Calculated properties

According to RPA@r2SCAN, ZrHgS2 (R-3m) has an energy of formation of -1.34 eV per atom.